First-principles data

a-SiO2, surface OH number density = 4.1 per nm², etch step (*O)3Si(OH) + HCl(g) → (*O)2SiCl(OH) + *OH (HCl breaking the Si-O back bond), at a site where one Si atom starts bonded to O at 1.59, O at 1.61, O at 1.64, O at 1.65 Å, 1.45 nm² cell by ωB97M-V//r2SCAN+rVV10 with a CCSD(T) cluster correction (remark: not checked against measurements; one patch of a glass that a learned potential made; one site of one small amorphous model; the surface is metastable, as it has a lower form) -> adsorption energy before reaction (negative if bound) -0.39 eV, reaction energy relative to the separated reactants 0.62 eV
bare Ru(0001), reaction HfCp(NMe2)3 → C11H22HfN3* + H* (by C-H scission; HfCp(NMe2)3 = (cyclopentadienyl)tris(dimethylamido)hafnium) at a full inhibitor layer of HCOOH (bound by HCOOH → CHO2* + ½ H2; 7.6 per nm²), 1.57 nm² cell, gas at 10 Pa by transition-state theory on optB88-vdW//r2SCAN+rVV10 (remark: not checked against measurements; a product has no bond to the surface, and might desorb; an unconfirmed saddle; assumes that the H is carried off; the inhibitors move aside, over an unknown barrier; with estimated vibrations) -> log10(r_net / s⁻¹) per site at 150 °C, competing reactions neglected -5.9, log10(r_net / s⁻¹) per site at 250 °C, competing reactions neglected -6.2, log10(r_net / s⁻¹) per site at 350 °C, competing reactions neglected -6.3